Calculated properties

| formula | space group | method | result |
|---|---|---|---|
| CuRuCoNi | F-43m, no. 216 | PBE | density of states within about 0.2 eV of the Fermi level 1.170 states/eV per atom; mean Fermi velocity 1.525 10⁵ m/s; spin polarisation near the Fermi level -41.43 %; largest spin moment on one atom 2.006 μB |
| TiMoSeTe3 | P3m1 | optB86b-vdW | density of states within about 0.2 eV of the Fermi level 0.368 states/eV per atom |